bare (0001) surface of α-Al2O3, surface Al atom (bonded to 3 O, and to Cl of the adsorbate; 0.3 Å above the adsorbate-free surface's top heavy atom) beside intact adsorbed BCl3, 0.73 nm⁻² coverage by HSE06 ΔSCF on r2SCAN+rVV10 geometries (remark: its lab check passed, but had no case like this; at best metastable, as a reacted form is lower; a bond of the surface opens) → core-level Al 2p3/2 binding-energy shift (relative to the substrate's own line) 0.35 eV